First-principles data

the reaction cyclo[C(CH2CH3)(SiCl)CHCHCHCH]* → cyclo[C(CH2CH3)(Si)CHCHCHCH]* + Cl* on Co/Si-terminated CoSi2(110)
functional: rev-vdW-DF2
Si-Cl distance in the transition state (breaking bond): 2.83 Å
magnitude of the transition state's imaginary frequency (rigid slab): 54 cm-1
net Bader charge on the adsorbate in the transition state: -0.32 e
zero-point correction to the forward barrier: -0.02 eV

decomposition of Si2Cl6* into SiCl2SiCl3* and Cl* over Si-terminated C54 TiSi2(111) with N(CH3)2 preadsorbed at 3.7 × 10¹⁴ cm⁻², periodic surface cell of 1.36 square nanometres
functional: rev-vdW-DF2
remark: the barrier may be too low, as DFT didn't follow the whole path
Si-Cl distance in the transition state (breaking bond): 3.03 Å
magnitude of the transition state's imaginary frequency (rigid slab): 19 cm-1
net Bader charge on the adsorbate in the transition state: -1.07 e
zero-point correction to the forward barrier: -0.06 eV

reaction SiCl4* → SiCl3* + Cl* on Si-terminated PtSi(011) (axes b < a < c) precovered with 5.7 Cl per nm², periodic surface cell of 1.58 square nanometres
functional: rev-vdW-DF2
remark: the barrier may be too high, as the path starts above the reactants' lowest state; the saddle has no imaginary mode on a rigid slab; the layer rearranges into a higher form than its reference, and a lower one may exist
Si-Cl distance in the transition state (breaking bond): 2.21 Å
net Bader charge on the adsorbate in the transition state: -0.27 e
zero-point correction to the forward barrier: -0.02 eV